Simulation summary

1. orthorhombic LaCrCl3F3 (Fmm2, no. 42): DFT (r2SCAN) largest spin moment on one atom 2.536 μB
2. tetragonal ScTi2Fe3 (P4/mmm, no. 123), (110)-oriented surface, 12.5 Å thick film: DFT (r2SCAN) (remark: doubtful) surface energy 1.91 J/m2